the Σ53 (720)[001] symmetric tilt grain boundary in fcc Cu by r2SCAN + Landauer transport (remark: this method missed its lab check) => resistance-area product 0.139 fΩ m², mean probability of electron backscattering at the interface 13.6 %, Landauer G/A 0.9838 ×10¹⁵ S/m²
the W-terminated WC-type WC(0001) / fcc Rh(111) junction, listed from the bottom up, matched at 13:16 surface cells, strained by up to 1.2%, each crystal's close-packed rows turned from the last one's by 14° by r2SCAN + Landauer transport (remark: this method missed its lab check on sharp joins of pure metals; an idealized interface; it has moments that may be an artifact; a lower structure may exist) => resistance-area product 5.42 fΩ m², mean electron reflection coefficient for incidence from the bottom WC layer 40.5 %, average probability that an electron coming from the upper Rh is reflected 94.4 %, Landauer G/A 0.1244 ×10¹⁵ S/m²
face-centred cubic Cu(111) contact with a 7-atomic-layer hexagonal close-packed Ru(0001) interlayer, layers named in order from the bottom, domain matching 13:12:13 in surface cells, strain within 1.8%, close-packed rows offset in azimuth by 16° then 16° relative to the preceding layer, two leads crystallographically aligned by LAK + Landauer transport (remark: the same calculation in r2SCAN missed its lab check on sharp joins of pure metals; an idealized interface) => resistance-area product 1.79 fΩ m², mean probability of electron backscattering at the interface 66.6 %, Landauer G/A 0.3719 ×10¹⁵ S/m²
bcc W(110)/S/bcc W(110) junction with 7 S atoms per nm², bottom-to-top order, close-packed directions parallel by LAK + Landauer transport (remark: the same calculation in r2SCAN missed its lab check on sharp joins of pure metals; an idealized interface) => resistance-area product 1.83 fΩ m², mean probability of electron backscattering at the interface 56.0 %, Landauer G/A 0.3064 ×10¹⁵ S/m²
the antiphase boundary on (0 0 1) with displacement vector 1/2[1 -1 0] in L12 Al3Li by r2SCAN + Landauer transport (remark: this method missed its lab check on pure metals' clean boundaries) => resistance-area product 0.394 fΩ m², mean probability of electron backscattering at the interface 26.6 %, Landauer G/A 0.6748 ×10¹⁵ S/m²
asymmetric 46.8° grain boundary (1 -12 8)/(14 -3 2) (Σ19) in fcc Ir by LAK + Landauer transport (remark: the same calculation in r2SCAN missed its lab check) => resistance-area product 0.532 fΩ m², mean probability of electron backscattering at the interface 51.7 %, Landauer G/A 0.9705 ×10¹⁵ S/m²
asymmetric 43.2° grain boundary (5 -8 4)/(-10 -2 1) (Σ35) in CsCl-type RuAl by r2SCAN + Landauer transport (remark: this method missed its lab check on pure metals' clean boundaries; a form of nearly equal energy has another resistance) => resistance-area product 1.50 fΩ m², average reflection probability R for electrons incident from the (5 -8 4) grain 67.6 %, average reflection probability R for electrons incident from the (-10 -2 1) grain 65.4 %, Landauer G/A 0.4444 ×10¹⁵ S/m²
bcc Mo(110) / bcc W(110) junction, the lowest in energy of 3 small samples, listed from the bottom up, strained by up to 0.3%, close-packed rows parallel, with about 25% of the atoms exchanged at random between the two interfacial planes by PBEsol with spin–orbit coupling + Landauer transport (remark: the same calculation in r2SCAN missed its lab check on sharp joins of pure metals; the mixing is imposed, and needn't be stable) => resistance-area product 0.338 fΩ m², mean electron reflectance for upward incidence from the lower Mo 40.1 %, average probability that an electron coming from the upper W is reflected 7.11 %, Landauer G/A 0.6984 ×10¹⁵ S/m²
asymmetric 61.9° grain boundary (1 -5 5)/(-7 -1 1) (Σ17) in fluorite NiSi2 by r2SCAN + Landauer transport (remark: this method missed its lab check on pure metals' clean boundaries) => resistance-area product 3.83 fΩ m², average reflection probability R for electrons incident from the (1 -5 5) grain 67.7 %, average reflection probability R for electrons incident from the (-7 -1 1) grain 66.4 %, Landauer G/A 0.1751 ×10¹⁵ S/m²
Σ17 (410)[001] symmetric tilt grain boundary in bcc Ta by r2SCAN + Landauer transport (remark: this method missed its lab check) => resistance-area product 0.619 fΩ m², mean probability of electron backscattering at the interface 52.2 %, Landauer G/A 0.8438 ×10¹⁵ S/m²
CsCl-type NiAl(110) / one sheet of graphene / CsCl-type NiAl(110) junction, listed from the bottom up, matched at 8:18:8 surface cells, strained by up to 1.4%, close-packed rows parallel, taking the sheet's zigzag rows by PBEsol + Landauer transport (remark: the same calculation in r2SCAN missed its lab check on sharp joins of pure metals; an idealized interface; a lower structure may exist) => resistance-area product 32.2 fΩ m², mean probability of electron backscattering at the interface 97.1 %, Landauer G/A 0.03012 ×10¹⁵ S/m²
Al-terminated theta-CuAl2(110) joined to Al2-terminated theta-CuAl2(110) through 8.2 × 10¹⁴ atoms cm⁻² of chlorine, bottom-to-top order, close-packed directions parallel by r2SCAN + Landauer transport (remark: this method missed its lab check on sharp joins of pure metals; an idealized interface; tunneling, so only an order of magnitude) => resistance-area product 267 fΩ m², mean probability of electron backscattering at the interface 99.6 %, Landauer G/A 0.003728 ×10¹⁵ S/m²
Σ11 (77-1)/(-5-57)[1-10] asymmetric tilt grain boundary in fcc Rh by PBEsol + Landauer transport (remark: the same calculation in r2SCAN missed its lab check) => resistance-area product 0.382 fΩ m², average reflection probability R for electrons incident from the (77-1) grain 47.2 %, average reflection probability R for electrons incident from the (-5-57) grain 45.5 %, Landauer G/A 1.213 ×10¹⁵ S/m²
intrinsic stacking fault on (1 1 1) with displacement vector 1/6[1 1 -2] in fcc Al by PBEsol + Landauer transport (remark: the same calculation in r2SCAN missed its lab check) => resistance-area product 0.106 fΩ m², mean probability of electron backscattering at the interface 13.5 %, Landauer G/A 1.275 ×10¹⁵ S/m²
Σ75 (7-51)[11-2] symmetric tilt grain boundary in rock-salt TiC by PBEsol + Landauer transport (remark: the same calculation in r2SCAN missed its lab check on pure metals' clean boundaries) => resistance-area product 6.13 fΩ m², mean probability of electron backscattering at the interface 66.2 %, Landauer G/A 0.1081 ×10¹⁵ S/m²
Σ3 (111)[1-10] symmetric tilt grain boundary in CsCl-type IrAl by PBEsol + Landauer transport (remark: the same calculation in r2SCAN missed its lab check on pure metals' clean boundaries; may not be converged) => resistance-area product 8.81 fΩ m², mean probability of electron backscattering at the interface 74.2 %, Landauer G/A 0.08429 ×10¹⁵ S/m²
Au(111)/Rh(111) interface between fcc Au and fcc Rh, layers listed bottom to top, 13:16 commensurate supercell, up to 1.1% strain, close-packed directions misaligned by 14° between successive crystals by PBEsol with spin–orbit coupling + Landauer transport (remark: the same calculation in r2SCAN missed its lab check; an idealized interface) => resistance-area product 0.536 fΩ m², mean electron reflectance for upward incidence from the lower Au 12.7 %, average probability that an electron coming from the upper Rh is reflected 66.2 %, Landauer G/A 0.7368 ×10¹⁵ S/m²
7.5 Cl atoms per nm² between two MnP-type PtSi(010) crystals, bottom-to-top order, close-packed directions parallel by LAK + Landauer transport (remark: the same calculation in r2SCAN missed its lab check on sharp joins of pure metals; an idealized interface; a lower structure may exist) => resistance-area product 12.5 fΩ m², mean probability of electron backscattering at the interface 84.2 %, Landauer G/A 0.06725 ×10¹⁵ S/m²
the (221)[1-10] symmetric tilt grain boundary in C11b WSi2 by PBEsol with spin–orbit coupling + Landauer transport (remark: the same calculation in r2SCAN missed its lab check on pure metals' clean boundaries; sensitive to the cell, as the crystal has few channels) => resistance-area product 17.1 fΩ m², mean probability of electron backscattering at the interface 70.0 %, Landauer G/A 0.04083 ×10¹⁵ S/m²
interface between bcc tungsten (110) and fcc aluminum (111), layers listed bottom to top, 14:15 commensurate supercell, up to 1.6% strain, close-packed directions misaligned by 11° between successive crystals by LAK + Landauer transport (remark: the same calculation in r2SCAN missed its lab check; an idealized interface) => resistance-area product 2.53 fΩ m², mean electron reflectance for upward incidence from the lower W 59.3 %, average probability that an electron coming from the upper Al is reflected 80.3 %, Landauer G/A 0.2762 ×10¹⁵ S/m²
Σ61 (954)[-111] symmetric tilt grain boundary in bcc Mo by LAK + Landauer transport (remark: the same calculation in r2SCAN missed its lab check) => resistance-area product 0.750 fΩ m², mean probability of electron backscattering at the interface 46.3 %, Landauer G/A 0.6176 ×10¹⁵ S/m²
(312) twin interface in MnP-type NiSi by r2SCAN + Landauer transport (remark: this method missed its lab check on pure metals' clean boundaries; a lower structure may exist) => resistance-area product 2.43 fΩ m², mean probability of electron backscattering at the interface 60.6 %, Landauer G/A 0.2497 ×10¹⁵ S/m²
bcc W(110) / 3 atomic planes of Ta-terminated rock-salt TaN(111) / fcc Cu(111) junction, stacking sequence from the bottom, 10:9:12 surface-cell match, coherency strain at most 4.1%, relative azimuthal rotation of close-packed rows between neighbours 0° then 29° by PBEsol with spin–orbit coupling + Landauer transport (remark: the same calculation in r2SCAN missed its lab check on sharp joins of pure metals; an idealized interface) => resistance-area product 2.78 fΩ m², mean electron reflectance for upward incidence from the lower W 66.7 %, average probability that an electron coming from the upper Cu is reflected 76.8 %, Landauer G/A 0.2577 ×10¹⁵ S/m²
Σ83 (735)[11-2] symmetric tilt grain boundary in CsCl-type RhAl by PBEsol + Landauer transport (remark: the same calculation in r2SCAN missed its lab check on pure metals' clean boundaries) => resistance-area product 3.19 fΩ m², mean probability of electron backscattering at the interface 58.0 %, Landauer G/A 0.1818 ×10¹⁵ S/m²